Hf0.5Zr0.5O2:(Gd,Ta) in the polar Pca2₁ phase, on 12.5% and 12.5% of cation sites respectively, stress-free, one quasi-random Hf12Zr12Gd4Ta4O64 cell, single domain, axis 1 the long one and 3 along the polarization as counted from fluorite; r2SCAN (remark: not checked against measurements); piezoelectric constant e33 -1.80 C/m2; piezoelectric constant e31 -2.58 C/m2; piezoelectric constant e32 -1.93 C/m2; piezoelectric constant e15 -0.39 C/m2; piezoelectric constant e24 0.72 C/m2
ZrO2:Sn (Pca2₁, Sn on 6.25% of cation sites), stress-free, one quasi-random Zr30Sn2O64 cell, single domain, axis 1 the long one and 3 along the polarization as counted from fluorite; r2SCAN+rVV10 (remark: not checked against measurements); piezoelectric constant e33 -2.04 C/m2; piezoelectric constant e31 -2.41 C/m2; piezoelectric constant e32 -2.15 C/m2; piezoelectric constant e15 -0.36 C/m2; piezoelectric constant e24 0.62 C/m2